3C-SiC (F-43m), Cu on Si's site by r²SCAN with HSE06 band edges => zero-phonon energy for hole capture at a centre of charge -1 1.59 eV, lattice relaxation energy for hole capture by the -1 charge state 0.23 eV, ⟨ħω⟩ (h⁺ capture, initial q = -1) 77 meV, lower-bound estimate of the Huang–Rhys parameter S for hole trapping in charge state -1 3.0, classical barrier ΔE<sub>b</sub> for non-radiative hole capture in the -1 charge state 2.00 eV, PL peak position for radiative hole capture by the -1 charge state 1.36 eV
ScGa2 (Imma), (103) surface, ending in Sc over 2 Ga by r2SCAN => surface energy σ 1.06 J/m2
rhombohedral KP<sub>3</sub>Zn<sub>4</sub> (R-3m, #166), lithium dopant on a zinc site (Li<sub>Zn</sub>), growth environment most conducive to this defect, lattice site 6c (0, 0, 0.2) by r²SCAN with HSE06 band edges => formation energy in the +1 charge state with the Fermi level at the valence band maximum 1.04 eV, formation energy in the 0 charge state with the Fermi level at the valence band maximum 0.40 eV, formation energy in the -1 charge state with the Fermi level at the valence band maximum 0.41 eV
trigonal DyLi<sub>3</sub>Sb<sub>2</sub> (P-3m1, #164), lithium on the dysprosium site (Li<sub>Dy</sub>) by HSE06 (remark: further charges may be stable; 4f levels left out) => E(0/-) - E<sub>VBM</sub> 0.00 eV, E<sub>CBM</sub> - E(0/-) 0.12 eV, E(-/2-) - E<sub>VBM</sub> 0.02 eV, E<sub>CBM</sub> - E(-/2-) 0.10 eV